Calculated properties

## Al8TaTi3 (Cm, no. 8)
PET-OMAD-S (machine-learned potential) results
atomic volume: 15.6 Å³/atom

## wurtzite magnesium telluride, (11-20) surface plane, slab thickness = 20.5 Å
r2SCAN results
CBM depth below vacuum: 2.93 eV

## GaInAs2 (P3m1, no. 156), (11-20) surface plane, slab thickness = 4.1 Å
PBE results
remark: doubtful: it includes the strain energy of another functional's geometry
surface energy γ: 0.35 J m-2

## o-hafnium oxide (Pca21, no. 29), Nb_Hf defect, 1 of 8 replaced
PBE results
net magnetic moment of the simulation cell (spin only): 1 μB
highest spin magnetic moment among all atomic sites: 0.780 μB

## Nb2CN (P-3m1), neutral C-on-N antisite, 36-atom cell, from the pure elements
revPBE results
remark: doubtful: it includes the strain energy of another functional's geometry
E_f: 1.63 eV

## HfVO4 (Pmn21)
r2SCAN results
length of lattice vector a: 3.126 Å
b: 9.269 Å
c-axis length: 4.618 Å

## magnesium orthostannate (Pbam, no. 55), (100) surface plane, slab thickness = 7.8 Å
HSE06@PBE results
E_vac − E_VBM: 7.87 eV

## Ge2NBr (Pmn21, no. 31), 2D sheet, number of layers: 2
HSE06@PBE results
CBM depth below vacuum: 4.13 eV

## In2BPSb2 (P3m1, no. 156), (11-20) surface plane, slab thickness = 6.3 Å
PBE results
average nearest-neighbor distance ⟨d_NN⟩: 2.356 Å
film thickness (nucleus to nucleus): 4.907 Å
shortest interatomic distance: 1.712 Å

## Al3In3WO12 (R3)
TPSS results
remark: doubtful: it includes the strain energy of another functional's geometry
E_f: -2.20 eV/atom

## Sn2TiS4Se2 (Cm, no. 8)
r²SCAN+rVV10 results
atomic volume: 23.1 Å³/atom

## PZT 50/50 (Amm2, no. 38), (010) surface plane, slab thickness = 8.0 Å
PBEsol results
CBM depth below vacuum: 2.75 eV

## SiGe (Iba2, no. 45)
PBE results
remark: doubtful
electronic DOS in a window of about ±0.4 eV centered on the Fermi energy: 0.152 states/eV per atom

## Co2YB2 (I4/mmm, no. 139), Fe_Co defect, 1 of 10 replaced
PBEsol results
electronic DOS in a window of about ±0.4 eV centered on the Fermi energy: 0.403 states/eV per atom

## TaVH (Cm), (010) surface, 4.8 Å film
PBE results
work function φ: 3.64 eV

## Zn2SSe (P3m1, no. 156), In_Zn defect (next to 1 S and 3 Se), 1 of 18 replaced
PET-OMat-S (machine-learned potential) results
substitutional energy: 1.13 eV

## dititanium nitride (R-3m, no. 166)
PBEsol results
length of lattice vector a: 2.992 Å
c-axis length: 14.16 Å
ρ_calc: 4.981 g/cc
average nearest-neighbor distance ⟨d_NN⟩: 2.057 Å
shortest interatomic distance: 2.057 Å
experimental value: Ti2N (P42/mnm): density = 4.913 g/cm³ (X-ray density)

## CoIr3 (Imm2)
PBE results
magnetic moment: 0.68 Bohr magnetons per atom

## MoWSe3Te (P3m1, no. 156), neutral Se_Te defect (next to 3 W), cell size N_atoms = 36
rev-vdW-DF2 results
mean outward NN displacement Δr around the defect: -0.046 Å
greatest distance moved by any host atom: 0.049 Å

## Al4TeSeS2, 2D sheet
BLYP+D3(BJ) results
remark: doubtful
CBM depth below vacuum: 3.51 eV

## rhombohedral antimony selenide, 2D sheet, number of layers: 3
PBE+D3(BJ) results
average nearest-neighbor distance ⟨d_NN⟩: 2.831 Å
thickness t measured between outermost atomic centres: 25.64 Å
average spacing between adjacent layers: 9.387 Å

## AlCu2Ni (F-43m, no. 216)
PBEsol results
electronic DOS in a window of about ±0.4 eV centered on the Fermi energy: 0.406 states/eV per atom

## CoFe2 (Fmmm, no. 69), (001) surface plane, slab thickness = 6.0 Å
PBE results
magnetic moment: 2.42 Bohr magnetons per atom

## Mo3NbTaZrC6 (Pm, no. 6)
WC results
remark: doubtful: it includes the strain energy of another functional's geometry
ΔH_mix relative to ZrTa2Mo3C6 (P2/m) and ZrNb2Mo3C6 (P2/m): -0.657 meV per atom